Simulation summary

W_Ga-H complex near the a-Al₂O₃/a-InGa₃Zn₂O₈ interface, 6.3 Å into the amorphous InGa3Zn2O8 from interface 1; DFT-HSE06 (remark: one site in one model; includes a wider rearrangement of the stack; binding against interstitial H probably comes from the glass's unlike sites, not an attraction; an unsure charge correction; not checked against measurements); binding energy (positive if bound) relative to interstitial H 5.5 Å into the amorphous InGa3Zn2O8 (Fermi level at mid-gap of amorphous InGa3Zn2O8): 0.94 eV
Si₀.₅Ge₀.₅(100)-(2×1) surface with one H on each dimer atom, after Br has replaced 3.3 H per nm², removal of one surface atom as SiBr(g), 1.23 nm² cell; rev-vdW-DF2//r2SCAN+rVV10 (remark: not checked against measurements; an upper bound; one random arrangement of the alloy); removal energy (at the easiest site found, with any ligands taken from the surface): 5.17 eV